Calculated properties

Formula; Symmetry; System; Theory; Result
In2GaP2As; Cm; Cd substituting for In (next to 1 As and 3 P), 1 in 12; DFT-LDA; calculated E_gap (HOMO-LUMO) 0.000 eV
Al1 Ga1 In1 Sb3; P3m1; silicon substitutional on aluminum (site 2 of 2), with 12.5% silicon; HSE06 hybrid DFT; "calculated E_gap (HOMO-LUMO) 0.000 eV; calculated largest gap near EF 0.261 eV"
As4 In7 P1 Sb2; R3m; neutral indium-on-arsenic antisite defect (site 4 of 4), 42-atom host supercell; OFR2; calculated E_gap (HOMO-LUMO) 0.000 eV
Hf3 O8 V1; C2/m; neutral oxygen vacancy (site 3 of 3), 36-atom host supercell; HSE06 hybrid DFT; "calculated E_gap (HOMO-LUMO) 1.798 eV; total spin moment per cell 5 μB; largest single-site spin moment (m_max) 1.623 μB"
S5 Se3 Sn2 Zr2; P3m1; phosphorus substitutional on sulfur (site 4 of 5), 1/20 substitution; PBE0; "calculated E_gap (HOMO-LUMO) 1.022 eV; total spin moment per cell 1 μB; largest single-site spin moment (m_max) 0.438 μB"
Hf1 O3 Pb1; R3m; neutral oxygen vacancy, 35-atom host supercell; PBEsol0; calculated E_gap (HOMO-LUMO) 2.269 eV
ordered Ga0.4Al0.6N; I-4m2; neutral gallium vacancy, 50-atom host supercell; LC-ωPBE; "calculated E_gap (HOMO-LUMO) 5.328 eV; total spin moment per cell 3 μB; largest single-site spin moment (m_max) 0.676 μB"
ordered Ta0.375Nb0.625P; P1; -; HSE06 hybrid DFT; calculated E_gap (HOMO-LUMO) 0.037 eV
Cd1 Hg2 Mg1 Se4; P3m1; neutral lithium at an interstitial site, 32-atom host supercell; MS1; calculated E_gap (HOMO-LUMO) 0.000 eV
Pb1 S1 Se1 Sn1; R3m; neutral tin vacancy (next to 6 Se), 32-atom host supercell; HSE06 hybrid DFT; calculated E_gap (HOMO-LUMO) 0.000 eV
TeO3; R-3c; Li substituting for Te, 1 in 8; HSE06 hybrid DFT; "calculated E_gap (HOMO-LUMO) 0.000 eV; total spin moment per cell 5 μB; largest single-site spin moment (m_max) 0.649 μB"
wurtz-stannite AgCd2GaS4; -; germanium substitutional on sulfur (site 1 of 3), 1/16 substitution; GW (G0W0@r²SCAN); calculated E_gap (HOMO-LUMO) 1.013 eV